Simulation summary

Q: What does SCAN+rVV10 give for trimagnesium dinitride (Mg3N2) (space group P63/mmc, no. 194) (+3% biaxial strain in the (0001) plane, other dimensions held)?
A: The strain-induced change in total energy is 20.49 meV per atom and the half-trace of the in-plane stress tensor (compression negative) is 8.418 GPa.

Task: estimate the PBEsol result for MgPtPd2 (space group P4/mmm, no. 123) (-2% biaxial strain in the (001) plane) (remark: doubtful).
Answer: strain-induced change in total energy 5.673 meV per atom

Task: estimate the GFN1-xTB (tight binding) result for SiGe (space group R-3m, no. 166) (+3% biaxial strain in the (11-20) plane, other dimensions held).
Answer: strain-induced change in total energy 21.47 meV per atom and half-trace of the in-plane stress tensor (compression negative) 4.527 GPa

Task: estimate the r²SCAN result for GaAlN2 (space group R3m, no. 160) (-1% uniaxial strain along [11-20]).
Answer: strain-induced change in total energy 1.117 meV per atom and σ (uniaxial, tension positive) -3.266 GPa

Task: estimate the MACE-MPA-0+D3(BJ) (machine-learned potential) result for α-rhombohedral elemental boron (-1.2% biaxial strain in the (0001) plane).
Answer: strain-induced change in total energy 3.060 meV per atom and half-trace of the in-plane stress tensor (compression negative) -5.926 GPa

Task: estimate the PET-MAD-S 1.6 (machine-learned potential) result for cadmium carbodiimide (CdCN2) (space group R-3m, no. 166) (+1% biaxial strain in the (0001) plane).
Answer: strain-induced change in total energy 1.028 meV per atom and half-trace of the in-plane stress tensor (compression negative) 1.234 GPa

Q: What does TPSS give for beta-elemental tin (space group I41/amd, no. 141) (-2.4% uniaxial strain along [100]) (remark: doubtful)?
A: The strain-induced change in total energy is -1.556 meV per atom.

Task: estimate the PET-OMat-S (machine-learned potential) result for Cd2Zn3Se3Te2 (space group R3m, no. 160) (-0.5% biaxial strain in the (11-20) plane).
Answer: strain-induced change in total energy 0.363 meV per atom and half-trace of the in-plane stress tensor (compression negative) -0.414 GPa

Task: estimate the r²SCAN result for Ba2LaTaO6 (space group C2/m) (-3% biaxial strain in the (001) plane).
Answer: strain-induced change in total energy 16.98 meV per atom and half-trace of the in-plane stress tensor (compression negative) -5.722 GPa

Task: estimate the PET-OMat-S (machine-learned potential) result for L12 NbRh3 (+3% biaxial strain in the (110) plane, other dimensions held).
Answer: strain-induced change in total energy 44.08 meV per atom and half-trace of the in-plane stress tensor (compression negative) 14.81 GPa

Task: estimate the r2SCAN+rVV10 result for silicon monophosphide (SiP) (space group P-3m1, no. 164) (-2% biaxial strain in the (0001) plane).
Answer: strain-induced change in total energy 11.44 meV per atom and half-trace of the in-plane stress tensor (compression negative) -4.457 GPa

Task: estimate the GFN1-xTB (tight binding) result for CuAu-type InGaP2 (+1% uniaxial strain along [001]).
Answer: strain-induced change in total energy 0.468 meV per atom and σ (uniaxial, tension positive) 0.629 GPa

Q: What does PBEsol give for Ge2SiN4 (space group Imma, no. 74) (-0.75% biaxial strain in the (001) plane)?
A: The strain-induced change in total energy is 1.509 meV per atom and the half-trace of the in-plane stress tensor (compression negative) is -3.480 GPa.

Task: estimate the PBEsol result for silver thioaluminate (AgAlS2) (space group R-3m, no. 166) (-3.6% uniaxial strain along [1-100]).
Answer: strain-induced change in total energy 7.011 meV per atom and σ (uniaxial, tension positive) -3.141 GPa

Q: What does PBEsol give for Rb2TlInO4 (space group P2/m) (+1% biaxial strain in the (010) plane)?
A: The strain-induced change in total energy is 1.479 meV per atom and the half-trace of the in-plane stress tensor (compression negative) is 1.464 GPa.

Task: estimate the PET-OMat-S (machine-learned potential) result for D022 NbPd3 (space group I4/mmm) (-1.5% biaxial strain in the (110) plane, other dimensions held).
Answer: strain-induced change in total energy 10.45 meV per atom and half-trace of the in-plane stress tensor (compression negative) -7.244 GPa

Q: What does PET-OMat-S (machine-learned potential) give for PdAuIn2 (space group P-3m1, no. 164) (-3% biaxial strain in the (0001) plane)?
A: The strain-induced change in total energy is 11.98 meV per atom and the half-trace of the in-plane stress tensor (compression negative) is -2.541 GPa.

Q: What does PET-OMat-S+D3(BJ) (machine-learned potential) give for CuAgB2S4 (space group I-4, no. 82) (-1.2% biaxial strain in the (100) plane)?
A: The strain-induced change in total energy is 1.860 meV per atom and the half-trace of the in-plane stress tensor (compression negative) is -1.731 GPa.

Q: What does SCAN+rVV10 give for cubic strontium titanium trioxide (+1.12% shear strain between [110] and [001])?
A: The strain-induced change in total energy is 0.612 meV per atom and the σ_shear is 1.451 GPa.

Task: estimate the PBEsol result for HfTa2WO10 (space group P4mm) (+3.6% shear strain between [110] and [001]).
Answer: strain-induced change in total energy 0.358 meV per atom and σ_shear 0.511 GPa

Task: estimate the rigid-ion Morse (force field) result for magnesium monoxide (MgO) (space group Fm-3m, no. 225) (+1.6% uniaxial strain along [110], other dimensions held).
Answer: strain-induced change in total energy 2.237 meV per atom and σ (uniaxial, tension positive) 4.614 GPa

Q: What does r²SCAN give for CuCdAlS3 (space group Cm, no. 8) (-1% biaxial strain in the (001) plane)?
A: The strain-induced change in total energy is 1.256 meV per atom and the half-trace of the in-plane stress tensor (compression negative) is -0.993 GPa.

Q: What does rigid-ion Morse (force field) give for akimotoite (MgSiO3) (space group R-3) (+3% uniaxial strain along [0001])?
A: The strain-induced change in total energy is 8.246 meV per atom and the σ (uniaxial, tension positive) is 9.425 GPa.

Task: estimate the vdW-DF-C09 result for dilithium oxide (Li2O) (space group P42/mnm, no. 136) (-1.5% uniaxial strain along [100]).
Answer: strain-induced change in total energy 0.091 meV per atom and σ (uniaxial, tension positive) -0.183 GPa